At the one-shot HSE06 on r2SCAN+rVV10 orbitals and geometries level, a freestanding (-111)-oriented monoclinic HfO2 (P21/c) thin film with a thickness of 6 cation layers (clean surfaces, 2 Nd substituting for Hf and 1 O vacancy per 44 Å² cell, dopants in the surface cation layer) (remark: the same calculation in r2SCAN+rVV10 missed its lab check) shows a segregation energy from the film's middle (negative if favorable) of -1.425 eV per Nd.